spinel CdGa2O4 (Fd-3m)
functional: GGA-PBE
volume: 12 Å³/atom